Simulation summary

According to HSE06 with spin-orbit coupling where it matters, over all directions, Ga5IrSi3O15 in P21/m has an electron effective mass of 0.40 electron masses.
At the r²SCAN level, CsPt2Sn in P63/mmc shows a formation energy of -0.39 eV per atom.
According to LDA, LaCu4P2 in P42/mnm has a calculated band gap of 0.00 eV.
According to r²SCAN, Hf3N4 in I4/mmm has a formation energy of -1.66 eV per atom.